First-principles data

Formula & Case & Functional & Remark & Segregation energy ΔE$_{seg}$ from a bulk Si substitutional site (negative if bound) [eV] \\
\hline
As substituting for Si at the Σ5 (001) twist grain boundary in diamond-cubic Si & substituting for Si 1.9 Å from the boundary plane, charge +1, one solute atom per 1.48 nm² & r²SCAN & not checked against measurements; no finite-size charge correction & -0.17 \\